fluorinated (-111) surface of monoclinic ZrO2 with 18.0 F atoms per nm², reaction Zr* + 4 F* + 2 SiCl4(g) → Zr vacancy + ZrF2Cl2(g) + 2 SiFCl3(g) at a top Zr atom (originally bonded to 6 F; already out on the surface, 6.4 Å from its lattice site), in a rebuilt form of the surface, 1.33 nm² cell by r2SCAN+rVV10 (remark: this method missed its lab check on which materials etch; the surface has many rebuilt forms, and lower ones may exist; the surface is metastable, as it has a lower form) → overall reaction energy per atom removed 1.84 eV
SnF4(001) slab, reaction Sn* + 4 F* + 3 Zn(C2H5)2(g) → Sn vacancy + SnF(C2H5)3(g) + 3 ZnF(C2H5)(g) at a top Sn atom (originally bonded to 6 F), 1.65 nm² cell by HSE06-D3(BJ)//r2SCAN+rVV10 (remark: r2SCAN+rVV10 missed its lab check on which materials etch) → overall reaction energy per atom removed 2.19 eV
periodic bulk crystal of NiF2 [P42/mnm], etch reaction NiF2(s) + 2 HI(g) → NiI2(g) + 2 HF(g) by rev-vdW-DF2//r2SCAN+rVV10 (remark: only r2SCAN+rVV10 has a lab check's verdict) → overall reaction energy per atom removed 0.78 eV
periodic bulk crystal of Cu2O [Pn-3m], etch reaction 1/2 Cu2O(s) + HCl(g) + 2 NH3(g) → CuCl(NH3)2(g) + 0.5 H2O(g) by HSE06-D3(BJ)//r2SCAN+rVV10 (remark: only r2SCAN+rVV10 has a lab check's verdict) → overall reaction energy per atom removed -0.49 eV
SrF2(111) slab, reaction Sr* + 2 F* + 2 pyridine(g) → Sr vacancy + SrF2(py)2(g) (py = pyridine) at a top Sr atom (originally bonded to 7 F), 1.29 nm² cell by HSE06-D3(BJ)//r2SCAN+rVV10 (remark: not checked against measurements) → overall reaction energy per atom removed 4.82 eV
(0001) surface of fluorinated α-Al2O3, 10.2 F atoms/nm², reaction Al* + 3 F* + HCl(g) → Al vacancy + AlF2Cl(g) + HF(g) at a top Al atom (originally bonded to 3 F and 3 O), in a rebuilt form of the surface, 1.37 nm² cell by ωB97M-V//r2SCAN+rVV10 (remark: r2SCAN+rVV10 missed its lab check on which materials etch; the surface has many rebuilt forms, and lower ones may exist) → overall reaction energy per atom removed 4.86 eV
LaCl3(10-10) slab, reaction La* + 3 Cl* + 2 THF(g) → La vacancy + LaCl3(THF)2(g) at a top La atom (originally bonded to 8 Cl), 1.96 nm² cell by HSE06-D3(BJ)//r2SCAN+rVV10 (remark: not checked against measurements) → overall reaction energy per atom removed 2.73 eV
α-AlF3(01-12) at its sixfold site, reaction Al* + 3 F* + Zn(C2H5)2(g) → Al vacancy + AlF2(C2H5)(g) + ZnF(C2H5)(g) at a top Al atom (originally bonded to 6 F), 1.92 nm² cell by RPBE//r2SCAN+rVV10 (remark: r2SCAN+rVV10 missed its lab check on which materials etch) → overall reaction energy per atom removed 3.78 eV
periodic bulk crystal of CoCl2 [R-3m], etch reaction CoCl2(s) + 2 HNMe2(g) → Co(NMe2)2(g) + 2 HCl(g) by ωB97M-V//r2SCAN+rVV10 (remark: only r2SCAN+rVV10 has a lab check's verdict) → overall reaction energy per atom removed 4.80 eV
(110) facet of α-PdCl2, reaction Pd* + 2 Cl* + H(Me2amd)(g) → Pd vacancy + PdCl(Me2amd)(g) + HCl(g) (Me2amd = N,N'-dimethylacetamidinate) at a top Pd atom (originally bonded to 4 Cl), 1.55 nm² cell by r2SCAN+rVV10 (remark: this method missed its lab check on which materials etch) → overall reaction energy per atom removed 4.62 eV
amorphous ZrF4, reaction Zr* + 4 F* + 2 SiI4(g) → Zr vacancy + ZrF2I2(g) + 2 SiFI3(g) at a top Zr atom (originally bonded to 6 F), 1.39 nm² cell by RPBE//r2SCAN+rVV10 (remark: r2SCAN+rVV10 missed its lab check on which materials etch; one site of one small amorphous model) → overall reaction energy per atom removed 1.09 eV
β-PbF2(111), reaction Pb* + 2 F* + 2 SiCl4(g) → Pb vacancy + PbCl2(g) + 2 SiFCl3(g) at a top Pb atom (originally bonded to 7 F), 1.35 nm² cell by RPBE//r2SCAN+rVV10 (remark: r2SCAN+rVV10 missed its lab check on which materials etch; may include a rearrangement of the surface; the vacancy's form may be peculiar to r2SCAN+rVV10) → overall reaction energy per atom removed 1.26 eV
bixbyite-structure Y2O3(111) fluorinated to 3.1 F per nm², reaction Y* + 3 F* + 2 pyridine(g) → Y vacancy + YF3(py)2(g) (py = pyridine) at a top Y atom (originally bonded to 3 O and 3 F), 1.94 nm² cell by HSE06-D3(BJ)//r2SCAN+rVV10 (remark: not checked against measurements) → overall reaction energy per atom removed 6.03 eV
fluorinated rutile SnO2(110) surface with F coverage of 9.3 nm⁻², reaction Sn* + 4 F* + 3 HCOOH(g) → Sn vacancy + SnF(HCOO)3(g) + 3 HF(g) at a top Sn atom (originally bonded to 5 O and 1 F), 1.29 nm² cell by rev-vdW-DF2//r2SCAN+rVV10 (remark: r2SCAN+rVV10 missed its lab check on which materials etch; sensitive to the slab's thickness) → overall reaction energy per atom removed 4.24 eV
β-ZrF4(-111), reaction Zr* + 4 F* + 2 Ga(NMe2)3(g) → Zr vacancy + ZrF2(NMe2)2(g) + 2 GaF(NMe2)2(g) at a top Zr atom (originally bonded to 6 F), 1.80 nm² cell by r2SCAN+rVV10 (remark: this method missed its lab check on which materials etch) → overall reaction energy per atom removed 3.59 eV
periodic bulk crystal of CaF2 [Fm-3m], etch reaction CaF2(s) + HNMe2(g) → CaF(NMe2)(g) + HF(g) by HSE06-D3(BJ)//r2SCAN+rVV10 (remark: only r2SCAN+rVV10 has a lab check's verdict) → overall reaction energy per atom removed 6.18 eV
six-coordinated surface site of GaF3(01-12), reaction Ga* + 3 F* + 3 SiBr4(g) → Ga vacancy + GaBr3(g) + 3 SiFBr3(g) at a top Ga atom (originally bonded to 6 F), 2.01 nm² cell by RPBE//r2SCAN+rVV10 (remark: r2SCAN+rVV10 missed its lab check on which materials etch) → overall reaction energy per atom removed -0.82 eV
periodic bulk crystal of GeO2 [P42/mnm], etch reaction GeO2(s) + 4 Hhfac(g) → Ge(hfac)4(g) + 2 H2O(g) by ωB97M-V//r2SCAN+rVV10 (remark: only r2SCAN+rVV10 has a lab check's verdict) → overall reaction energy per atom removed 1.08 eV
fivefold site on the (100) surface of ScF3, reaction Sc* + 3 F* + 2 C2H6(g) → Sc vacancy + ScF(C2H5)2(g) + 2 HF(g) at a top Sc atom (originally bonded to 5 F), 1.62 nm² cell by ωB97M-V//r2SCAN+rVV10 (remark: r2SCAN+rVV10 missed its lab check on which materials etch; includes a rearrangement of the surface; the vacancy's form may be peculiar to r2SCAN+rVV10) → overall reaction energy per atom removed 10.70 eV
BaF2(111) slab, reaction Ba* + 2 F* + Si(CH3)3(OCH3)(g) → Ba vacancy + BaF(OCH3)(g) + SiF(CH3)3(g) at a top Ba atom (originally bonded to 7 F), 1.48 nm² cell by r2SCAN+rVV10 (remark: this method missed its lab check on which materials etch) → overall reaction energy per atom removed 6.20 eV
ZnF2(110), reaction Zn* + 2 F* + Htfac(g) → Zn vacancy + ZnF(tfac)(g) + HF(g) (tfac = trifluoroacetylacetonate) at a top Zn atom (originally bonded to 5 F), 1.65 nm² cell by HSE06-D3(BJ)//r2SCAN+rVV10 (remark: r2SCAN+rVV10 missed its lab check on which materials etch) → overall reaction energy per atom removed 3.08 eV
MnCl2(10-14) slab, reaction Mn* + 2 Cl* + H(Me2amd)(g) → Mn vacancy + MnCl(Me2amd)(g) + HCl(g) (Me2amd = N,N'-dimethylacetamidinate) at a top Mn atom (originally bonded to 5 Cl), 1.58 nm² cell by HSE06-D3(BJ)//r2SCAN+rVV10 (remark: r2SCAN+rVV10 missed its lab check on which materials etch) → overall reaction energy per atom removed 3.39 eV
periodic bulk crystal of CuCl [F-43m], etch reaction CuCl(s) + Hdmae(g) → Cu(dmae)(g) + HCl(g) (dmae = 2-dimethylaminoethoxide) by ωB97M-V//r2SCAN+rVV10 (remark: only r2SCAN+rVV10 has a lab check's verdict) → overall reaction energy per atom removed 3.28 eV
MgF2(110), reaction Mg* + 2 F* + 2 NMe3(g) → Mg vacancy + MgF2(NMe3)2(g) at a top Mg atom (originally bonded to 5 F), 1.58 nm² cell by RPBE//r2SCAN+rVV10 (remark: not checked against measurements) → overall reaction energy per atom removed 2.72 eV